Formula	System	Method	Remark	Result
HfCl₄ on an AlN(101̄0) slab terminated by one OH per top Al atom and one H per top N atom	coverage 1.08 per nm², intact	r²SCAN+rVV10	the surface is metastable, as it has a lower form	surface preparation energy (distortion to the adsorption geometry) 0.80 eV; E_def(adsorbate) 1.31 eV; adsorbate-surface interaction energy E_int at the adsorbed geometry -4.57 eV; nonlocal correlation contribution to the adsorption energy (dispersion) -0.51 eV; adsorption ΔZPE 0.02 eV; highest harmonic ν̃ of the adsorbate 360 cm^-1
H₂ on the clean bixbyite Y₂O₃(111) surface	coverage 0.52 per nm², intact	r²SCAN+rVV10	-	surface preparation energy (distortion to the adsorption geometry) 0.00 eV; E_def(adsorbate) 0.00 eV; adsorbate-surface interaction energy E_int at the adsorbed geometry -0.17 eV; nonlocal correlation contribution to the adsorption energy (dispersion) -0.05 eV; adsorption ΔZPE 0.09 eV; highest harmonic ν̃ of the adsorbate 4210 cm^-1
Mo(CO)₆ on β-Si₃N₄(0001) with 6.0 F and 6.0 NH per nm²	coverage 0.67 per nm², intact	r²SCAN+rVV10	-	surface preparation energy (distortion to the adsorption geometry) 0.00 eV; E_def(adsorbate) 0.00 eV; adsorbate-surface interaction energy E_int at the adsorbed geometry -0.54 eV; nonlocal correlation contribution to the adsorption energy (dispersion) -0.34 eV
SF₄ on Si(111) terminated by one H atom per surface Si atom	coverage 0.87 per nm², intact	r²SCAN+rVV10	-	surface preparation energy (distortion to the adsorption geometry) 0.01 eV; E_def(adsorbate) 0.00 eV; adsorbate-surface interaction energy E_int at the adsorbed geometry -0.21 eV; nonlocal correlation contribution to the adsorption energy (dispersion) -0.15 eV; adsorption ΔZPE 0.01 eV; highest harmonic ν̃ of the adsorbate 851 cm^-1